With rev-vdW-DF2, we obtain for the band of the Si-Si stretch of Si bonded to three C and Si (mixed with the motion of the slab's own bonds; one mode per cell) at the reacting site after the step Si-H* + SiMe3(NMe2) → Si-SiMe3* + HNMe2 on (111) face of silicon with one hydrogen atom chemisorbed on each outermost atom (1.2 nm² cell) (remark: the product may have lower forms) a ⟨d⟩ of the stretching bonds of 2.397 Å.
Calculations on the band of the antisymmetric Si-O stretch of O bonded to two Si (the 3rd highest in wavenumber of 3 such; one mode per cell) on amorphous SiO2 slab terminated with 2.1 O-Si(CH3)3 and 2.1 OH per nm² of surface (1.5 nm² cell) with DFT-PBEsol (remark: one small patch, and a learned potential made the glass) yield a ⟨d⟩ of the stretching bonds of 1.644 Å.
Calculations on the band of the antisymmetric C-H stretch of CH3 bonded to N (the higher in wavenumber of 2 such; 4 modes per cell) at the reacting site after the step Hf(NEtMe)4 → Hf(NEtMe)3* + NEtMe* on bare β-Si3N4(0001) (1.5 nm² cell) with r²SCAN+rVV10 (remark: the product may have lower forms) yield a ⟨d⟩ of the stretching bonds of 1.092 Å and a bond-projected interatomic force constant in Cartesian coordinates of 30.1 eV/Å².